{"formula": "orthorhombic Ca₂LaPt₂PdGe₃", "sg": "Amm2", "xc": "PBEsol", "remark": "without LO-TO splitting", "highest optical phonon frequency at Γ [cm-1]": 237}